{"compound": "methylated amorphous SiO2 (a model of SiOCH), with 2.8 Si-CH3 and 1.4 OH per nm²", "system": "reaction BuSH → SBu* + H* (by S-H scission, opening one of the surface's Si-O bonds; BuSH = butanethiol), 1.45 nm² cell", "method": "optB88-vdW//r²SCAN+rVV10", "remark": "r2SCAN+rVV10 missed its lab check on barriers; one patch of a glass that a learned potential made; the slab may have a lower form", "activation barrier from the adsorbed state [eV]": 1.50, "ETS relative to the separated reactants [eV]": 0.53}
{"compound": "Si(100)-(2×1):H with one H per dimer atom", "system": "etch step (*Si)2(*SiH)Si(OCH3) + H2O(g) → (*Si)2Si(OCH3)(OH) + *SiH2 (H2O breaking the Si-Si dimer bond), lateral cell size: 1.18 nm²", "method": "rev-vdW-DF2//r²SCAN+rVV10", "remark": "r2SCAN+rVV10 missed its lab check on barriers", "activation energy from the adsorbed state [eV]": 1.32, "TS energy relative to isolated reactants [eV]": 0.99, "reverse barrier [eV]": 1.90}